Within MACE-MPA-0+D3(BJ) (machine-learned potential), Ac2Y4O8IBr in I4/mmm (remark: without LO-TO splitting) is found to have a highest zone-center phonon frequency of 628 cm⁻¹.
Within r²SCAN+D3(BJ), C20H10N4S2 in P-1 (at 3 GPa) (remark: without LO-TO splitting) is found to have a highest zone-center phonon frequency of 3258 cm⁻¹.